Si-H-terminated α-cristobalite SiO2(101) (4.9 groups/nm²), reaction Si-H* + MoCl5 → Si-MoCl4* + HCl, 1.63 nm² slab cell, gas phase at 10 Pa by transition-state theory on HSE06-D3(BJ)//r2SCAN+rVV10 (remark: r2SCAN+rVV10 missed its lab check on sticking probabilities; with estimated vibrations) => log10 of the net turnover frequency in s⁻¹ at 150 °C, neglecting competing reactions -8.1, log10 of the net turnover frequency in s⁻¹ at 250 °C, neglecting competing reactions -6.8, log10 of the net turnover frequency in s⁻¹ at 350 °C, neglecting competing reactions -5.8, log10 of the net turnover frequency in s⁻¹ at 450 °C, neglecting competing reactions -5.1
shorted metal-ferroelectric-metal structure of Pca2_1 Hf0.5Zr0.5O2(001) with W(110) as top and bottom electrodes, 8 cation planes thick, ordered alloy, bcc W strained to fit the film, abrupt single-domain model, polarization counted from cubic fluorite, with 1/2 O added and 1/2 H added for each outermost cation at its top interface, polarized away from the top interface by r2SCAN+rVV10 (remark: not checked against measurements; includes any change in the interface's reconstruction) => energy change from the stoichiometric interface (relative to O2 and H2 at 0 K, uncorrected) -4.65 eV per OH added
otherwise H-covered 4H-SiC(000-1) with bilayer steps, reaction SiCl4(g) → SiCl3* + Cl* (dissociative adsorption; SiCl3 goes to the C atom and Cl to the Si atom) at an atom of a step's edge and a top atom bonded to it (bare Si and bare C), 2.62 nm² cell by transition-state theory on RPBE//r2SCAN+rVV10 (remark: r2SCAN+rVV10 missed its lab check on barriers) => base-10 logarithm of the per-site rate (s⁻¹, per free site) of barrier crossing from the gas at 1 Torr and 1100 °C -1.0, base-10 logarithm of the per-site rate (s⁻¹, per free site) of barrier crossing from the gas at 1 Torr and 1350 °C -0.5, base-10 logarithm of the per-site rate (s⁻¹, per free site) of barrier crossing from the gas at 1 Torr and 1600 °C -0.1
2H-WSe2 (space group P63/mmc), interstitial H next to interstitial H, 2H polytype, at the measured lattice, charge 0, Ci but nearly C2h symmetry by DFT-r2SCAN => length of the defect's H-H bond 0.747 Å, net integrated spin magnetization 0 μB
OH-terminated amorphous HfO2 (6.7 OH nm⁻²), reaction O-H* + HfI4 → O-HfI3* + HI at a full inhibitor layer of (dimethylamino)trimethylsilane (bound by SiMe3(NMe2) + H* → SiC3H9* + C2H7N; 2.5 per nm²), simulation cell cross-section 1.19 nm² by r2SCAN+rVV10 (remark: not checked against measurements; one patch of a glass that a learned potential made) => transition-state energy referenced to the reactants at infinite separation 0.51 eV, activation energy from the adsorbed state 1.45 eV, increase in TS energy caused by the inhibitor, relative to the uninhibited surface, each at its best site 2.65 eV, reaction energy before product desorption, relative to the separated reactants -0.87 eV, overall energy change of reaction from isolated reactants to isolated products -0.54 eV
CCHCHCCHCHC adsorbed on Rh(211) by rev-vdW-DF2 (remark: this method missed its lab check) => energy of formation from CH4(g) and H2(g) 5.87 eV
a-InGaZnO4 (cooling rate 3 K/ps), O atom (bonded to 1 Ga and 3 Zn; 3.32 Å from the defect) at interstitial H (charge +1; as a hydroxyl; nearest metals Zn at 2.4 Å, In at 2.7 Å, Zn at 2.9 Å, Ga at 3.0 Å and Zn at 3.0 Å) by DFT-r2SCAN (remark: such values missed their lab check; a learned potential made the glass; includes a lasting rearrangement of the glass) => ¹⁷O C_Q 2.23 MHz, quadrupole asymmetry parameter η 0.25
Mo(110) with half a monolayer of O adsorbed at three-fold hollows in a (2×1) pattern, C atom (bonded to H, N and 2 C; one of 2 alike) of intact adsorbed SiH3(NiPr2), coverage = 0.89/nm2 by PBEsol ΔSCF on r2SCAN+rVV10 geometries (remark: its lab check passed, but had no case like this; at best metastable, as a reacted form is lower; the hole is probably overscreened in this small cell) => C 1s BE (vs. E_F, one-point calibration to experiment) 286.08 eV
gaseous SF2, name: sulfur difluoride by CCSD(T)//ωB97X-D3(BJ) => AIE 10.03 eV, adiabatic electron affinity (EA_a) 1.46 eV
zinc-blende InP (space group F-43m), O on P's site, charge -1, no free-carrier scattering, 1e20 defects/cm³ by r2SCAN + T-matrix and Boltzmann transport (remark: this method missed its lab check on dopants that give free carriers; the defect's scattering is probably a little low) => drop in κ_lat at T = 300 K 55 %, additional thermal resistivity at 300 K 19 m K/kW
gas-phase ligand exchange Pt(acac)2 + Si2H6 → PtH(acac) + CH3C(O)CHC(CH3)OSiH2SiH3, acac: acetylacetonate by transition-state theory with Eckart tunneling on ωB97M-V//ωB97X-D3(BJ) (remark: not checked against measurements) => log10(k_∞/cm³ molecule⁻¹ s⁻¹) at 100 °C -27.3, log10(k_∞/cm³ molecule⁻¹ s⁻¹) at 200 °C -24.5, log10(k_∞/cm³ molecule⁻¹ s⁻¹) at 300 °C -22.6, log10(k_∞/cm³ molecule⁻¹ s⁻¹) at 400 °C -21.3
formation of the W(CO)4⁻ product ion from gas-phase W(CO)4(PH3)⁻ by PH3 loss by ωB97M-V//ωB97X-D3(BJ) (remark: not checked against measurements) => 0 K dissociation energy 1.40 eV